Computed values

Formula, Space group, System, Functional, Remark, E_surf [J/m2]
AlN4Sc3(11-20) slab, R-3m, d_slab = 4.7 Å, LDA, doubtful: it includes the strain energy of another functional's geometry, 3.46